DFT results

According to r2SCAN+rVV10 with HSE06 band edges, a Se-on-Cd antisite (Se_Cd) in ordered Cd0.5Zn0.5Se (I-42d, tetragonal) has a (2+/+) CTL above the VBM of 0.06 eV, a (2+/+) CTL below the CBM of 1.84 eV, a (+/0) CTL above the VBM of 0.48 eV, a (+/0) CTL below the CBM of 1.42 eV, a (0/-) CTL above the VBM of 1.65 eV and a (0/-) CTL below the CBM of 0.25 eV.
At the HSE06 level, a Sn-on-Te antisite (Sn_Te) in SnTe (Pnma, orthorhombic) shows a (0/-) CTL above the VBM of 0.35 eV, a (0/-) CTL below the CBM of 0.11 eV, a (-/2-) CTL above the VBM of 0.39 eV and a (-/2-) CTL below the CBM of 0.08 eV.
At the DD-RSH-CAM level, the P vacancy (V_P) in BeSiAsP (I212121, orthorhombic) shows a (+/0) CTL above the VBM of 0.90 eV, a (+/0) CTL below the CBM of 0.69 eV, a (0/-) CTL above the VBM of 1.44 eV and a (0/-) CTL below the CBM of 0.15 eV.
At the DD-RSH-CAM level, a F-on-Se substitution (F_Se) in β-GaSe (P63/mmc, hexagonal) shows a (+/0) CTL above the VBM of 1.00 eV, a (+/0) CTL below the CBM of 1.20 eV, a (0/-) CTL above the VBM of 1.17 eV and a (0/-) CTL below the CBM of 1.03 eV.
According to HSE06, the Nd vacancy (V_Nd) in Na5Nd4Si4O16F (I-4, tetragonal) (remark: further charges may be stable; 4f levels left out) has a (0/-) CTL above the VBM of 1.11 eV, a (0/-) CTL below the CBM of 5.21 eV, a (-/3-) CTL above the VBM of 2.04 eV and a (-/3-) CTL below the CBM of 4.29 eV.
At the r2SCAN with HSE06 band edges level, Mg on In's site in corundum-type In2O3 (R-3c) (remark: further charges may be stable) shows a (0/-) CTL above the VBM of 1.02 eV and a (0/-) CTL below the CBM of 1.72 eV.
According to HSE06, a C-on-P substitution (C_P) in CaGa2P2 (P63/mmc, hexagonal) has a (0/-) CTL above the VBM of 0.01 eV and a (0/-) CTL below the CBM of 0.75 eV.
At the DD-RSH-CAM level, a F-on-O substitution (F_O) in C2H5NaO6P2Zn (P21/c, monoclinic) (4e Wyckoff site, (x, y, z) = (0.38, 0.54, 0.08)) shows a (+/-) CTL above the VBM of 5.64 eV and a (+/-) CTL below the CBM of 3.52 eV.
At the DD-RSH-CAM level, La on Hg's site in Mg2HgZnS4 (I-42m) (remark: further charges may be stable) shows a (+/0) CTL above the VBM of 3.48 eV, a (+/0) CTL below the CBM of 0.04 eV, a (0/-) CTL above the VBM of 3.50 eV and a (0/-) CTL below the CBM of 0.02 eV.
At the HSE06 level, interstitial Al (Al_i) in Al2MoO6 (P42/mnm, tetragonal) shows a (3+/2+) CTL above the VBM of 1.67 eV and a (3+/2+) CTL below the CBM of 0.53 eV.
At the HSE06 level, a Fe-on-Be substitution (Fe_Be) in BeSiP2 (I-42d, tetragonal) shows a (+/0) CTL above the VBM of 0.22 eV, a (+/0) CTL below the CBM of 1.65 eV, a (0/-) CTL above the VBM of 1.78 eV and a (0/-) CTL below the CBM of 0.09 eV.
At the r2SCAN+rVV10 with HSE06 band edges level, a Zn-on-In substitution (Zn_In) in In2Te3 (I41md, tetragonal) (remark: further charges may be stable) shows a (0/-) CTL above the VBM of 0.40 eV and a (0/-) CTL below the CBM of 1.51 eV.